Calculations on triclinic SbBO₃ (space group P1̄, #2) with DFT-HSE06 yield a theoretical E_g^dir of 4.23 eV, a theoretical band gap with SOC of 3.95 eV and a theoretical direct band gap with SOC of 4.21 eV.